[HSE06 on r²SCAN geometries] a-InGaZnO4 obtained at a quenching rate of 3 K ps⁻¹, O atom (bonded to 1 In and 3 Ga; 3.02 Å from the defect) at an O vacancy (charge +2; the missing O was bonded to 3 In and 1 Zn; nearest metals In at 2.2 Å, In at 2.3 Å, In at 2.6 Å, Zn at 2.7 Å and Ga at 3.1 Å) (remark: such values missed their lab check; a learned potential made the glass): electric quadrupole coupling constant C_Q of the O-17 nucleus = 2.90 MHz